Simulation summary

* La2Cu4AuGa3 (space group P-4m2): DFT (r2SCAN) ħω_p (intraband, unscreened) 4.29 eV, minimum unscreened ħω_p over polarizations 3.47 eV, ħω of the lowest plasmon 12.73 eV, plasmonic quality factor −ε1/ε2 at 633 nm 0.62, αs (opaque sample) 35 %, daylight transmittance of a 10 nm film 35 %
* GaAu4Y (space group P2/m, no. 10): DFT (r2SCAN) ħω_p (intraband, unscreened) 5.41 eV, minimum unscreened ħω_p over polarizations 4.85 eV, ħω of the lowest plasmon 11.33 eV, plasmonic quality factor −ε1/ε2 at 633 nm 0.87, αs (opaque sample) 29 %, daylight transmittance of a 10 nm film 27 %
* RhNiY2 (space group P4/mmm, no. 123): DFT (r2SCAN) ħω_p (intraband, unscreened) 5.38 eV, minimum unscreened ħω_p over polarizations 4.96 eV, ħω of the lowest plasmon 10.72 eV, plasmonic quality factor −ε1/ε2 at 633 nm 0.45, αs (opaque sample) 41 %, daylight transmittance of a 10 nm film 43 %
* Lu3Ru2Cu (space group P4/mmm): DFT (r2SCAN) ħω_p (intraband, unscreened) 4.97 eV, minimum unscreened ħω_p over polarizations 4.43 eV, ħω of the lowest plasmon 12.35 eV, plasmonic quality factor −ε1/ε2 at 633 nm 0.01, αs (opaque sample) 41 %, daylight transmittance of a 10 nm film 30 %
* YZrRu (space group P-62m): DFT (r2SCAN) ħω_p (intraband, unscreened) 2.42 eV, minimum unscreened ħω_p over polarizations 2.20 eV, ħω of the lowest plasmon 9.13 eV, αs (opaque sample) 43 %, daylight transmittance of a 10 nm film 19 %, spectral extent of optical hyperbolicity 0.00 eV
* SnTi3 (space group I4/mmm, no. 139): DFT (r2SCAN) ħω_p (intraband, unscreened) 2.35 eV, ħω of the lowest plasmon 16.26 eV, αs (opaque sample) 44 %, daylight transmittance of a 10 nm film 22 %, mean imaginary dielectric constant ε₂ due to interband transitions at wavelengths of 800 to 2500 nm 37
* Mn3Co (space group P4/mmm): DFT (r2SCAN) ħω_p (intraband, unscreened) 4.41 eV, minimum unscreened ħω_p over polarizations 3.90 eV, ħω of the lowest plasmon 14.97 eV, αs (opaque sample) 48 %, daylight transmittance of a 10 nm film 21 %, spectral extent of optical hyperbolicity 0.00 eV
* In2AgTi (space group P4/mmm, no. 123): DFT (r2SCAN) ħω_p (intraband, unscreened) 3.23 eV, minimum unscreened ħω_p over polarizations 3.16 eV, ħω of the lowest plasmon 12.64 eV, αs (opaque sample) 45 %, daylight transmittance of a 10 nm film 18 %, spectral extent of optical hyperbolicity 0.00 eV
* TaHfSc2C4 (space group P2/m, no. 10): DFT (r2SCAN) ħω_p (intraband, unscreened) 4.89 eV, minimum unscreened ħω_p over polarizations 4.76 eV, ħω of the lowest plasmon 21.11 eV, plasmonic quality factor −ε1/ε2 at 633 nm 0.06, αs (opaque sample) 45 %, daylight transmittance of a 10 nm film 38 %
* Ni3Ca2 (space group Cmce, no. 64): DFT (r2SCAN) ħω_p (intraband, unscreened) 2.83 eV, minimum unscreened ħω_p over polarizations 2.00 eV, ħω of the lowest plasmon 8.41 eV, plasmonic quality factor −ε1/ε2 at 633 nm 0.06, αs (opaque sample) 44 %, daylight transmittance of a 10 nm film 27 %
* Rh2MnMgC (space group P4/mmm, no. 123): DFT (r2SCAN) ħω_p (intraband, unscreened) 3.57 eV, minimum unscreened ħω_p over polarizations 2.25 eV, ħω of the lowest plasmon 10.45 eV, αs (opaque sample) 46 %, daylight transmittance of a 10 nm film 22 %, spectral extent of optical hyperbolicity 0.00 eV
* IrCo2Hf3 (space group Cmmm, no. 65): DFT (r2SCAN) ħω_p (intraband, unscreened) 4.03 eV, minimum unscreened ħω_p over polarizations 3.33 eV, ħω of the lowest plasmon 16.27 eV, αs (opaque sample) 50 %, daylight transmittance of a 10 nm film 29 %, spectral extent of optical hyperbolicity 0.00 eV
* ZrAl3-type Pd3In (space group I4/mmm): DFT (r2SCAN) ħω_p (intraband, unscreened) 3.26 eV, minimum unscreened ħω_p over polarizations 3.14 eV, plasmonic quality factor −ε1/ε2 at 633 nm 0.57, αs (opaque sample) 34 %, daylight transmittance of a 10 nm film 23 %, spectral extent of optical hyperbolicity 0.00 eV
* Mo3V4Nb (space group Pmmm, no. 47): DFT (r2SCAN) ħω_p (intraband, unscreened) 6.68 eV, minimum unscreened ħω_p over polarizations 6.01 eV, ħω of the lowest plasmon 11.16 eV, plasmonic quality factor −ε1/ε2 at 633 nm 0.02, αs (opaque sample) 33 %, daylight transmittance of a 10 nm film 15 %
* Sr2BiTe (space group Cmcm): r²SCAN+rVV10 ħω_p (intraband, unscreened) 2.31 eV, minimum unscreened ħω_p over polarizations 0.99 eV, ħω of the lowest plasmon 1.16 eV, energy width of the transparent range above the plasmon 0.11 eV, αs (opaque sample) 69 %, daylight transmittance of a 10 nm film 50 %
* IrCu4Zn4 (space group I4/mmm): DFT (r2SCAN) ħω_p (intraband, unscreened) 5.95 eV, minimum unscreened ħω_p over polarizations 5.26 eV, ħω of the lowest plasmon 14.30 eV, plasmonic quality factor −ε1/ε2 at 633 nm 0.46, αs (opaque sample) 31 %, daylight transmittance of a 10 nm film 23 %